Simulation summary

[PBEsol] monoclinic ordered Mg0.25Cd0.75Te0.75S0.25 (Cm): m_h* (harmonic average over directions) = 0.237 m_e, G_VRH = 14.19 GPa, E_Hill = 38.43 GPa, highest zone-center phonon frequency of the computed cell = 320.2 cm⁻¹, formation energy referenced to the I-42m phases of MgCd3Te4 and MgCd3S4 = 16.19 meV per atom, ν_H = 0.354
[vdW-DF-C09] monoclinic Li2ZnSiS2Te2 (C2): m_h* (harmonic average over directions) = 1.112 m_e
[r2SCAN] monoclinic Sr2ScNbO6 (C2/m) (remark: doubtful): m_h* (harmonic average over directions) = 2.131 m_e
[LDA] trigonal CsLuS2O8 (P-3m1) (remark: doubtful): m_h* (harmonic average over directions) = 4.395 m_e
[EV93] GeAlSbSe (P3m1) (remark: doubtful): m_h* (harmonic average over directions) = 0.227 m_e
[SCAN] cubic CsNa2As (Fm-3m): m_h* (harmonic average over directions) = 0.296 m_e
[PBEsol] rhombohedral SrCaNCl (R3m) (remark: doubtful): m_h* (harmonic average over directions) = 2.459 m_e
[r2SCAN] cubic TaIrSi (F-43m): m_h* (harmonic average over directions) = 0.675 m_e, G_VRH = 94.80 GPa, E_Hill = 250.0 GPa, elastic stiffness coefficient c11 = 322.7 GPa, elastic stiffness coefficient c12 = 183.3 GPa
[WC] tetragonal ordered Ga0.2Al0.8P (I-4m2): m_h* (harmonic average over directions) = 0.319 m_e
[r2SCAN] tetragonal ordered Cs0.5Rb1.5Se (P-4m2): m_h* (harmonic average over directions) = 2.291 m_e
[rVV10] InSiS3 (C2/m): m_h* (harmonic average over directions) = 1.157 m_e, G_VRH = 16.26 GPa, E_Hill = 41.22 GPa, highest zone-center phonon frequency of the computed cell = 575.4 cm⁻¹, ν_H = 0.268
[r2SCAN] orthorhombic ScGe2TaO6 (Amm2): m_h* (harmonic average over directions) = 0.852 m_e